formula, space group, system, theory, remark, result
zirconium nitride Zr3N2, Immm, -, r²SCAN, -, volume 14.7 Å³ per atom
Ag2S6TeV3, P-62m, "Zn_Ag defect, 1 out of 6", LDA, doubtful: it includes the strain energy of another functional's geometry, substitution energy -0.33 eV
L12 Pt3Sn, Pm-3m, -, HSE06, -, density of states within about 0.4 eV of the Fermi level 0.206 states/eV per atom
GeMoO2, R-3m, "(11-20) surface plane, slab thickness = 4.2 Å", vdW-DF2, doubtful, density of states within about 0.2 eV of the Fermi level 0.522 states/eV per atom
palladium telluride PdTe, R-3m, "Se_Te defect, 1 out of 14", LDA, doubtful: it includes the strain energy of another functional's geometry, substitution energy 0.15 eV
zinc hafnium nitride ZnHfN2, I-42d, "(110) surface plane, slab thickness = 5.0 Å", PBEsol, -, ionization energy 3.85 eV
Ir-Co-Ni compound IrCo5Ni4, P3m1, -, PBEsol, -, lattice constant a 2.519 Å; lattice constant c 19.95 Å
rock-salt PuSb, -, "(001) surface plane, slab thickness = 6.1 Å", PBEsol+SOC, -, "density of states within about 0.2 eV of the Fermi level 3.670 states/eV per atom; largest spin moment on one atom 4.716 μB; largest orbital moment on one atom, in size 2.994 μB"
K2NiF4-type Ba2O4Sn, -, "Pd_Sn defect, 1 out of 5", r²SCAN, doubtful: two programs disagree under PBEsol, substitution energy 4.20 eV
lanthanum platinum silver silicide La2Pt3AgSi4, P-4m2, -, PBEsol, -, density of states within about 0.4 eV of the Fermi level 0.439 states/eV per atom; shear modulus (Hill average) 65.69 GPa; Young's modulus (Hill average) 171.5 GPa; elastic constant C11 239.0 GPa; elastic constant C12 80.87 GPa; elastic constant C13 115.2 GPa
Fe-Ir compound Fe3Ir8, C2/m, "(100) surface plane, slab thickness = 12.2 Å", r²SCAN, -, magnetic moment 0.92 μB per atom
Ti2BN, Cmcm, -, SevenNet-l3i5 (machine-learned potential), -, volume 10.1 Å³ per atom